Task: estimate the r²SCAN result for calcium chromite (space group Pnma).
Answer: shear modulus 114 GPa and Young's modulus of elasticity 287 GPa

Q: What does r2SCAN+rVV10 give for KCuTiTe3 (space group Cmcm)?
A: The shear modulus is 19 GPa and the Young's modulus of elasticity is 48 GPa.

Q: What does r²SCAN give for SrCu2Si2 (space group I4/mmm)?
A: The shear modulus is 62 GPa and the Young's modulus of elasticity is 152 GPa.

Q: What does r2SCAN+rVV10 give for GaS2 (space group P-1)?
A: The shear modulus is 16 GPa and the Young's modulus of elasticity is 39 GPa.

Q: What does r²SCAN give for Fe12Rh (space group R-3)?
A: The shear modulus is 65 GPa and the Young's modulus of elasticity is 174 GPa.

Task: estimate the r2SCAN+rVV10 result for CaGa2P2 (space group P6_3/mmc).
Answer: shear modulus 54 GPa and Young's modulus of elasticity 131 GPa

Q: What does r²SCAN give for Ce2Ru3Ir3B4 (space group P6/mmm)?
A: The shear modulus is 141 GPa and the Young's modulus of elasticity is 355 GPa.

Q: What does r²SCAN give for MgAl2Ge2 (space group P-3m1)?
A: The shear modulus is 40 GPa and the Young's modulus of elasticity is 100 GPa.

Task: estimate the r²SCAN result for Be2GeSiN4 (space group Pc).
Answer: shear modulus 171 GPa and Young's modulus of elasticity 409 GPa

Q: What does r²SCAN give for VMo2C2 (space group R-3m)?
A: The shear modulus is 127 GPa and the Young's modulus of elasticity is 332 GPa.

Q: What does r²SCAN give for ZrVC2 (space group R-3m)?
A: The shear modulus is 188 GPa and the Young's modulus of elasticity is 456 GPa.

Q: What does r2SCAN+rVV10 give for cubic zirconium tungstate (space group P2_13)?
A: The shear modulus is 31 GPa and the Young's modulus of elasticity is 85 GPa.

Task: estimate the r²SCAN result for ZrPd5Si (space group P4/mmm).
Answer: shear modulus 66 GPa and Young's modulus of elasticity 177 GPa

Task: estimate the r²SCAN result for HP-bismuth sesquioxide (space group P31c).
Answer: shear modulus 33 GPa and Young's modulus of elasticity 78 GPa
Experiment gives Bi2O3 (β (tetragonal)) a Young's modulus of 90 GPa (490 nm film on fused quartz, (021) oriented, nanoindentation).

Q: What does r2SCAN+rVV10 give for Zr3Tc2In (space group P-3m1)?
A: The shear modulus is 61 GPa and the Young's modulus of elasticity is 162 GPa.

Q: What does r²SCAN give for RuRh (space group P-3m1)?
A: The shear modulus is 144 GPa and the Young's modulus of elasticity is 372 GPa.

Q: What does r²SCAN give for Mn2Fe3Al4 (space group P1)?
A: The shear modulus is 58 GPa and the Young's modulus of elasticity is 150 GPa.

Q: What does r²SCAN give for Hf2ZnAl3 (space group R-3m)?
A: The shear modulus is 107 GPa and the Young's modulus of elasticity is 250 GPa.

Q: What does r2SCAN+rVV10 give for Ag2CdSiSe4 (space group I-42m)?
A: The shear modulus is 13 GPa and the Young's modulus of elasticity is 36 GPa.

Q: What does r2SCAN+rVV10 give for Ca4Mg3Al5 (space group P6_3/mmc)?
A: The shear modulus is 35 GPa and the Young's modulus of elasticity is 84 GPa.

Q: What does r2SCAN+rVV10 give for HfTa2C3 (space group Immm)?
A: The shear modulus is 228 GPa and the Young's modulus of elasticity is 551 GPa.

Task: estimate the r²SCAN result for Hf2Ni2Pd (space group I4/mmm).
Answer: shear modulus 56 GPa and Young's modulus of elasticity 151 GPa

Task: estimate the r²SCAN result for Nb5Al3C (space group P6_3/mcm).
Answer: shear modulus 117 GPa and Young's modulus of elasticity 286 GPa

Q: What does r²SCAN give for La3Ge2Si2 (space group Immm)?
A: The shear modulus is 47 GPa and the Young's modulus of elasticity is 117 GPa.

Q: What does r²SCAN give for PuInBi2 (space group P4/mmm)?
A: The shear modulus is 15 GPa and the Young's modulus of elasticity is 42 GPa.

Task: estimate the r2SCAN+rVV10 result for ZrSnSe4 (space group P-3m1).
Answer: shear modulus 21 GPa and Young's modulus of elasticity 53 GPa

Q: What does r²SCAN give for Sr2Ca2In2N (space group I4_1/amd)?
A: The shear modulus is 32 GPa and the Young's modulus of elasticity is 77 GPa.

Task: estimate the r²SCAN result for Rh4Pt5 (space group I4/mmm).
Answer: shear modulus 102 GPa and Young's modulus of elasticity 268 GPa

Q: What does r2SCAN+rVV10 give for ZrTeS (space group P2_1/m)?
A: The shear modulus is 18 GPa and the Young's modulus of elasticity is 43 GPa.

Task: estimate the r²SCAN result for Ba3CuGa2 (space group C2/c).
Answer: shear modulus 12 GPa and Young's modulus of elasticity 32 GPa

Q: What does r²SCAN give for Na6Si2Se7 (space group C2/c)?
A: The shear modulus is 11 GPa and the Young's modulus of elasticity is 29 GPa.

Q: What does r²SCAN give for La7Ga16MoO36 (space group Cm)?
A: The shear modulus is 53 GPa and the Young's modulus of elasticity is 139 GPa.